Calculated properties

hexagonal Sc5Si3 (P63/mcm) was studied in r2SCAN meta-GGA, where its bulk modulus equals 92 GPa.

monoclinic SrAlCr2O8 (Cm) was studied in r2SCAN+U, where its net moment equals 0.08 μB per atom.

orthorhombic Cs2RbPtO2 (Pnnm) was studied in HSE06 hybrid DFT, where its computed band gap equals 1.59 eV.

Within r2SCAN + SOC, tetragonal Cs2Mg2BiSb (P4mm) is found to have a valence spin splitting of 0.00 meV and a conduction spin splitting of 0.00 meV.